Calculated properties

## Ti2VC2 (C2/c)
DFT (r2SCAN) results
heat of formation: -0.75 eV/atom

## delafossite platinum cobalt oxide
DFT (r2SCAN) results
compression modulus: 264 GPa

## monoclinic HgTaNbO₆ (Pc, #7)
hybrid DFT (HSE06) results
heat of formation: -2.25 eV/atom

## rhombohedral Ac₂Pd₇Au₃ (R3m, #160), non-spin-polarized
r²SCAN+rVV10 results
D_calc: 13.05 g/cm³
cohesive energy per atom: 4.79 eV/atom
D(E_F): 0.552 per eV per atom

## MnF2·2H2O (C2/m)
r²SCAN+rVV10 results
calculated E_g: 3.14 eV

## cubic NaLi₂Bi (Fm3̄m, #225)
r²SCAN+rVV10 results
V/N: 20.7 Å3/atom

## monoclinic PbV₃O₆(PO₄) (P2₁/c, #14)
r²SCAN+U results
V/N: 13.0 Å3/atom

## rhombohedral Ga₂Zr₃N₄ (R3̄m, #166)
DFT (PBE) results
D_calc: 6.09 g/cm³
cohesive energy per atom: 6.13 eV/atom
D(E_F): 0.31 per eV per atom

## monoclinic PbPt₂O₆ (C2/c, #15)
DFT (r2SCAN) results
net magnetization: 0.00 μB/atom

## orthorhombic CaC₃ (Immm, #71)
DFT (r2SCAN) results
net magnetization: 0.00 μB/atom

## monoclinic Cs₂NaP₇ (Cm, #8)
HSEsol results
heat of formation: -0.42 eV/atom

## LaAcMo2N6 (Pmc21)
r²SCAN+D4 results
D_calc: 8.01 g/cm³

## tetragonal lithium orthotitanate (P4̄2₁c, #114)
hybrid DFT (HSE06) results
calculated E_g: 6.47 eV

## rhombohedral SrCoF₆ (R3̄, #148)
DFT (r2SCAN) results
D_calc: 3.95 g/cm³
energy above the convex hull of competing phases: 39 meV per atom
cohesive energy per atom: 4.28 eV/atom

## monoclinic Li₃Ni₂RuO₆ (C2, #5)
r²SCAN+U results
maximum magnetic moment on an individual atom: 1.70 μB
magnetisation μ_0M: 0.00 T
FM stabilisation energy against the most favourable competing order: -4.2 meV per magnetic atom

## cubic Rb₂MgBeF₆ (Fm3̄m, #225)
DFT (r2SCAN) results
heat of formation: -3.28 eV/atom

## tetragonal Mn₆Ir₂N (P4/mmm, #123)
DFT (PBE) results
D_calc: 11.31 g/cm³
energy above the convex hull of competing phases: 6 meV per atom
cohesive energy per atom: 5.06 eV/atom
D(E_F): 0.57 per eV per atom

## tetragonal potassium monoferrite (I4̄2d, #122)
hybrid DFT (HSE06) results
calculated lowest direct bandgap: 4.73 eV
D_calc: 3.31 g/cm³

## cubic LaTh₄Sb₁₂ (Im3̄, #204)
DFT (r2SCAN) results
net magnetization: 0.00 μB/atom

## tetragonal PrRhAs (I4₁md, #109)
DFT (r2SCAN) results
remark: 4f moments left out
net magnetization: 0.00 μB/atom

## TiCl3 (C2/m)
r²SCAN+rVV10 results
net magnetization: 0.25 μB/atom

## tetragonal KTlS₂ (I4/mcm, #140)
HSEsol results
V/N: 25.4 Å3/atom

## GeClF3 (R3m)
DFT (r2SCAN) results
net magnetization: 0.00 μB/atom

## cubic Ba₂ScReO₆ (Fm3̄m, #225)
DFT (PBE) results
D_calc: 7.22 g/cm³
energy above the convex hull of competing phases: -37 meV per atom
cohesive energy per atom: 6.12 eV/atom
D(E_F): 0.36 per eV per atom

## trigonal Rb₄Hf₅O₁₂ (P3̄m1, #164)
HSEsol results
calculated lowest direct bandgap: 5.19 eV
calculated band gap including spin-orbit coupling: 5.19 eV
D_calc: 7.86 g/cm³
energy above the convex hull of competing phases: -2 meV per atom

## cubic MnFeCoRh (F4̄3m, #216)
DFT (PBE) results
net magnetization: 2.23 μB/atom

## huntite-type holmium aluminium borate
DFT (PBE) results
D_calc: 4.33 g/cm³
energy above the convex hull of competing phases: 2 meV per atom

## orthorhombic LuBiO₃ (Pna2₁, #33)
DFT (r2SCAN) results
V/N: 14.8 Å3/atom

## Fe8Ge3O16 (P1)
r²SCAN+U results
calculated E_g: 0.65 eV

## triclinic WMoO₆ (P1̄, #2)
r²SCAN+U results
heat of formation: -2.04 eV/atom

## monoclinic Ca₂FeCrO₆ (P2₁/c, #14)
r²SCAN+U results
net magnetization: 0.00 μB/atom

## CaIn2Bi2 (P63/mmc)
r²SCAN+rVV10 results
heat of formation: -0.42 eV/atom